- MoNbN₂ [P-3m1, No. 164], -1% biaxial strain in the (0001) plane: DFT-PBE electronic DOS in a window of about ±0.2 eV centered on the Fermi energy 0.391 states/eV per atom, Fermi-surface average of vF 6.058 10⁵ m/s
- MgGeN₂ [P-6m2, No. 187]: MS2 (remark: doubtful) electronic DOS in a window of about ±0.2 eV centered on the Fermi energy 0.068 states/eV per atom
- VTiGe₄ [F222, No. 22], -2.4% biaxial strain in the (001) plane, other dimensions held: DFT-PBEsol electronic DOS in a window of about ±0.2 eV centered on the Fermi energy 0.370 states/eV per atom, mean in-plane stress σ∥ (positive = tensile) -8.206 GPa
- WHfS₅ [I4mm, No. 107]: r2SCAN+rVV10 electronic DOS in a window of about ±0.2 eV centered on the Fermi energy 0.461 states/eV per atom